Computed values

| Compound | Symmetry | System | Theory | Remark | Result |
|---|---|---|---|---|---|
| CdInAsS | R3m | holes | HSE06 + SOC | - | Seebeck coefficient at 300 K (doping 1e+18 per cm³) 360 μV/K; Seebeck coefficient at 300 K (doping 1e+19 per cm³) 182 μV/K; Seebeck coefficient at 300 K (doping 1e+20 per cm³) 81 μV/K; Seebeck coefficient at 300 K (doping 1e+21 per cm³) 35 μV/K |
| Ga2Al2As2O9 | Pbam | electrons | r2SCAN + SOC | - | Seebeck coefficient at 300 K (doping 1e+18 per cm³) -472 μV/K; Seebeck coefficient at 300 K (doping 1e+19 per cm³) -277 μV/K; Seebeck coefficient at 300 K (doping 1e+20 per cm³) -108 μV/K; Seebeck coefficient at 300 K (doping 1e+21 per cm³) -24 μV/K |
| Ta₂Rh₂GaSb | I4̄2d, no. 122 | free holes | r2SCAN + SOC | The undoped crystal's own electrons and holes change the coefficient by 10 μV/K or more up to 10¹⁹ per cm³ at 900 K, and the second set's often at heavier doping and lower temperature too. Those values, of which some even have their sign reversed, hang on the gap, and on giving electrons and holes the same relaxation time. HSE06 gives these bands a gap of 1.27 eV | Seebeck coefficient at 300 K (doping 1e+18 per cm³) 505 μV/K; Seebeck coefficient at 300 K (doping 1e+19 per cm³) 311 μV/K; Seebeck coefficient at 300 K (doping 1e+20 per cm³) 147 μV/K; Seebeck coefficient at 300 K (doping 1e+21 per cm³) 90 μV/K |
| RbBrO3 | R3m | holes | r2SCAN + SOC | - | Seebeck coefficient at 300 K (doping 1e+18 per cm³) 626 μV/K; Seebeck coefficient at 300 K (doping 1e+19 per cm³) 428 μV/K; Seebeck coefficient at 300 K (doping 1e+20 per cm³) 236 μV/K; Seebeck coefficient at 300 K (doping 1e+21 per cm³) 87 μV/K |
| TiRhAs | Pnma, no. 62 | negative charge carriers (e⁻) | HSE06 + SOC | - | Seebeck coefficient at 300 K (doping 1e+18 per cm³) 22 μV/K; Seebeck coefficient at 300 K (doping 1e+19 per cm³) 17 μV/K; Seebeck coefficient at 300 K (doping 1e+20 per cm³) -30 μV/K; Seebeck coefficient at 300 K (doping 1e+21 per cm³) -20 μV/K |
| Li₅TaO₅ | C2/c, no. 15 | negative charge carriers (e⁻) | r2SCAN + SOC | - | Seebeck coefficient at 300 K (doping 1e+18 per cm³) -459 μV/K; Seebeck coefficient at 300 K (doping 1e+19 per cm³) -265 μV/K; Seebeck coefficient at 300 K (doping 1e+20 per cm³) -100 μV/K; Seebeck coefficient at 300 K (doping 1e+21 per cm³) -22 μV/K |
| Hf2Pd2InBi | I-42d | holes | r2SCAN + SOC | The undoped crystal's own electrons and holes change the coefficient by 10 μV/K or more up to 10¹⁹ per cm³ at 600 K and up to 10²⁰ at 900 K, and the second set's often at heavier doping and lower temperature too. Those values, of which some even have their sign reversed, hang on the gap, and on giving electrons and holes the same relaxation time. HSE06 gives these bands a gap of 0.46 eV | Seebeck coefficient at 300 K (doping 1e+18 per cm³) 589 μV/K; Seebeck coefficient at 300 K (doping 1e+19 per cm³) 394 μV/K; Seebeck coefficient at 300 K (doping 1e+20 per cm³) 201 μV/K; Seebeck coefficient at 300 K (doping 1e+21 per cm³) 54 μV/K |
| Li₄Pt₃Si | R32, no. 155 | negative charge carriers (e⁻) | HSE06 + SOC | - | Seebeck coefficient at 300 K (doping 1e+18 per cm³) 0 μV/K; Seebeck coefficient at 300 K (doping 1e+19 per cm³) 0 μV/K; Seebeck coefficient at 300 K (doping 1e+20 per cm³) 0 μV/K; Seebeck coefficient at 300 K (doping 1e+21 per cm³) 1 μV/K |
| CuAl₂AsSe₂ | I4̄m2, no. 119 | negative charge carriers (e⁻) | r2SCAN + SOC | - | Seebeck coefficient at 300 K (doping 1e+18 per cm³) -306 μV/K; Seebeck coefficient at 300 K (doping 1e+19 per cm³) -134 μV/K; Seebeck coefficient at 300 K (doping 1e+20 per cm³) -54 μV/K |
| silver metasilicate | P2₁2₁2₁, no. 19 | negative charge carriers (e⁻) | HSE06 + SOC | - | Seebeck coefficient at 300 K (doping 1e+18 per cm³) -400 μV/K; Seebeck coefficient at 300 K (doping 1e+19 per cm³) -209 μV/K; Seebeck coefficient at 300 K (doping 1e+20 per cm³) -66 μV/K |
| Ca₂LaTaN₄ | Pmn2₁, no. 31 | negative charge carriers (e⁻) | HSE06 + SOC | - | Seebeck coefficient at 300 K (doping 1e+18 per cm³) -512 μV/K; Seebeck coefficient at 300 K (doping 1e+19 per cm³) -316 μV/K; Seebeck coefficient at 300 K (doping 1e+20 per cm³) -137 μV/K; Seebeck coefficient at 300 K (doping 1e+21 per cm³) -42 μV/K |
| ZnC2S2O6F6 | R-3 | electrons | HSE06 + SOC | - | Seebeck coefficient at 300 K (doping 1e+18 per cm³) -567 μV/K; Seebeck coefficient at 300 K (doping 1e+19 per cm³) -369 μV/K; Seebeck coefficient at 300 K (doping 1e+20 per cm³) -172 μV/K; Seebeck coefficient at 300 K (doping 1e+21 per cm³) -43 μV/K |
| SrCa3O4 | Pm-3m | electrons | r2SCAN + SOC | - | Seebeck coefficient at 300 K (doping 1e+18 per cm³) -531 μV/K; Seebeck coefficient at 300 K (doping 1e+19 per cm³) -335 μV/K; Seebeck coefficient at 300 K (doping 1e+20 per cm³) -153 μV/K; Seebeck coefficient at 300 K (doping 1e+21 per cm³) -39 μV/K |
| Ba₄Sn₃O₁₀ | I4/mmm, no. 139 | free holes | r2SCAN + SOC | The holes are so heavy that they may hop rather than move in bands, which the calculation assumes | Seebeck coefficient at 300 K (doping 1e+18 per cm³) 781 μV/K; Seebeck coefficient at 300 K (doping 1e+19 per cm³) 583 μV/K; Seebeck coefficient at 300 K (doping 1e+20 per cm³) 384 μV/K; Seebeck coefficient at 300 K (doping 1e+21 per cm³) 180 μV/K |
| CuAu-ordered copper aluminum sulfide | - | negative charge carriers (e⁻) | HSE06 + SOC | - | Seebeck coefficient at 300 K (doping 1e+18 per cm³) -322 μV/K; Seebeck coefficient at 300 K (doping 1e+19 per cm³) -144 μV/K; Seebeck coefficient at 300 K (doping 1e+20 per cm³) -70 μV/K |
| Sr₃SbBO₃ | P6₃/mmc, no. 194 | negative charge carriers (e⁻) | r2SCAN + SOC | - | Seebeck coefficient at 300 K (doping 1e+18 per cm³) -583 μV/K; Seebeck coefficient at 300 K (doping 1e+19 per cm³) -386 μV/K; Seebeck coefficient at 300 K (doping 1e+20 per cm³) -197 μV/K; Seebeck coefficient at 300 K (doping 1e+21 per cm³) -68 μV/K |
| cubic rubidium sulphide | - | negative charge carriers (e⁻) | HSE06 + SOC | - | Seebeck coefficient at 300 K (doping 1e+18 per cm³) -360 μV/K; Seebeck coefficient at 300 K (doping 1e+19 per cm³) -174 μV/K; Seebeck coefficient at 300 K (doping 1e+20 per cm³) -50 μV/K |
| tetragonal barium acetylide | - | negative charge carriers (e⁻) | r2SCAN + SOC | - | Seebeck coefficient at 300 K (doping 1e+18 per cm³) -484 μV/K; Seebeck coefficient at 300 K (doping 1e+19 per cm³) -288 μV/K; Seebeck coefficient at 300 K (doping 1e+20 per cm³) -116 μV/K; Seebeck coefficient at 300 K (doping 1e+21 per cm³) -29 μV/K |
| Ag₃BiCd₂O₆ | C2/m, no. 12 | free holes | r2SCAN + SOC | The undoped crystal's own electrons and holes change the coefficient by 10 μV/K or more up to 10²¹ per cm³ at 300 K, up to 10²¹ at 600 K and up to 10²¹ at 900 K, and the second set's often at heavier doping and lower temperature too. Those values, of which some even have their sign reversed, hang on the overlap, and on giving electrons and holes the same relaxation time. r2SCAN can close a real gap. HSE06 gives these bands a gap of 0.76 eV | Seebeck coefficient at 300 K (doping 1e+18 per cm³) 9 μV/K; Seebeck coefficient at 300 K (doping 1e+19 per cm³) 18 μV/K; Seebeck coefficient at 300 K (doping 1e+20 per cm³) 94 μV/K; Seebeck coefficient at 300 K (doping 1e+21 per cm³) 130 μV/K |
| Ba₃Sc₄O₉ | R3̄, no. 148 | negative charge carriers (e⁻) | HSE06 + SOC | - | Seebeck coefficient at 300 K (doping 1e+18 per cm³) -700 μV/K; Seebeck coefficient at 300 K (doping 1e+19 per cm³) -501 μV/K; Seebeck coefficient at 300 K (doping 1e+20 per cm³) -304 μV/K; Seebeck coefficient at 300 K (doping 1e+21 per cm³) -118 μV/K |
| Zr₃Pd₄Bi₄ | I4̄2m, no. 121 | free holes | r2SCAN + SOC | The undoped crystal's own electrons and holes change the coefficient by 10 μV/K or more up to 10¹⁹ per cm³ at 600 K and up to 10²⁰ at 900 K, and the second set's often at heavier doping and lower temperature too. Those values, of which some even have their sign reversed, hang on the gap, and on giving electrons and holes the same relaxation time. HSE06 gives these bands a gap of 0.54 eV | Seebeck coefficient at 300 K (doping 1e+18 per cm³) 548 μV/K; Seebeck coefficient at 300 K (doping 1e+19 per cm³) 351 μV/K; Seebeck coefficient at 300 K (doping 1e+20 per cm³) 167 μV/K; Seebeck coefficient at 300 K (doping 1e+21 per cm³) 64 μV/K |
| NbO2F | Ima2 | holes | r2SCAN + SOC | - | Seebeck coefficient at 300 K (doping 1e+18 per cm³) 740 μV/K; Seebeck coefficient at 300 K (doping 1e+19 per cm³) 542 μV/K; Seebeck coefficient at 300 K (doping 1e+20 per cm³) 344 μV/K; Seebeck coefficient at 300 K (doping 1e+21 per cm³) 151 μV/K |
| BaLa₂Se₄ | I4̄2d, no. 122 | negative charge carriers (e⁻) | r2SCAN + SOC | - | Seebeck coefficient at 300 K (doping 1e+18 per cm³) -505 μV/K; Seebeck coefficient at 300 K (doping 1e+19 per cm³) -312 μV/K; Seebeck coefficient at 300 K (doping 1e+20 per cm³) -149 μV/K; Seebeck coefficient at 300 K (doping 1e+21 per cm³) -103 μV/K |
| TlCuHfSe₃ | Cmcm, no. 63 | negative charge carriers (e⁻) | r2SCAN + SOC | The undoped crystal's own electrons and holes change the coefficient by 10 μV/K or more up to 10¹⁸ per cm³ at 600 K and up to 10¹⁹ at 900 K, and the second set's often at heavier doping and lower temperature too. Those values hang on the gap, and on giving electrons and holes the same relaxation time. r2SCAN usually makes a gap too narrow. HSE06 gives these bands a gap of 1.19 eV | Seebeck coefficient at 300 K (doping 1e+18 per cm³) -578 μV/K; Seebeck coefficient at 300 K (doping 1e+19 per cm³) -385 μV/K; Seebeck coefficient at 300 K (doping 1e+20 per cm³) -219 μV/K; Seebeck coefficient at 300 K (doping 1e+21 per cm³) -66 μV/K |